Calculated properties

orthorhombic RbAlF4 (rubidium tetrafluoroaluminate) (Pmmn) / r²SCAN / hole eff. mass (b direction): 4.7 m_0 / mh* (∥ c): 9.4 m_0 / hole effective mass along the a axis: 10 m_0
orthorhombic Au3Ag2Ba8 (Cmmm) / r²SCAN / mean atomic volume: 40.2 Å^3/atom
orthorhombic ZrGeSeS3 (Cmc21) / r2SCAN+rVV10 / density-of-states mass md* for holes: 0.79 m_0 / VB effective density of states at 300 K: 1.7e+19 per cm³ / energy offset between the first and second valence bands: 0.71 eV
rhombohedral InAg2RbBr6 (R3) / r2SCAN+rVV10 / energy above the convex hull: 51 meV per atom / cohesive energy (E_coh): 2.81 eV/atom / volumetric mass density: 4.92 g/cm3
tetragonal AlZnAu2 (P4mm) / r²SCAN / elastic stiffness C11: 125 GPa / elastic stiffness C12: 103 GPa / elastic stiffness C13: 90.2 GPa / elastic stiffness C33: 255 GPa / elastic stiffness C44: 57.1 GPa / elastic stiffness C66: 53.9 GPa
monoclinic CaSb3 (C2/m) / r2SCAN+rVV10 / average QTAIM atomic volume of Ca: 15.6 Å³ / average QTAIM atomic volume of Sb: 34.6 Å³
Y3Ni5Si (Imma) / r²SCAN / interband imaginary permittivity ε″ at 3 eV: 12 / interband imaginary permittivity ε″ at 5 eV: 6.8
RbK5H6 (C2/m) / r²SCAN / n(Rb 4p) per atom summed over filled states: 6.0 / centroid of the occupied Rb 4p PDOS (E_VBM = 0): -10.27 eV / n(K 3p) per atom summed over filled states: 6.0 / centroid of the occupied K 3p PDOS (E_VBM = 0): -12.95 eV / n(H 1s) per atom summed over filled states: 1.6 / centroid of the occupied H 1s PDOS (E_VBM = 0): -0.34 eV